RPBE on rescaled r²SCAN geometries gives cleavage through a sheet of interstitial B in the (001) plane of MoSi2 (I4/mmm) (C11b structure, 2.44 B per nm² or 1 per 4 primitive cells of the plane, neutral cell, cut between atomic planes 1.33 Å apart, with Si outermost on both sides) (remark: not checked against measurements) a change in relaxed work of separation per B atom (bulk-to-surface segregation energy, negative if embrittling) of -2.28 eV, a relative change in relaxed work of separation with respect to the pure crystal of -20.1 % and a relaxed W_sep (total for the two surfaces) of 3.47 J m⁻². RPBE on rescaled r²SCAN geometries predicts that cleavage through a sheet of interstitial B in the (111) plane of Ir (No. 225) (3.91 B atoms/nm² (1 per 4 primitive surface cells), charge-neutral supercell, cleaved between atomic layers 2.22 Å apart) (remark: not checked against measurements) has a change in relaxed work of separation per B atom (bulk-to-surface segregation energy, negative if embrittling) of -1.04 eV, a relative change in relaxed work of separation with respect to the pure crystal of -15.4 % and a relaxed W_sep (total for the two surfaces) of 3.51 J m⁻².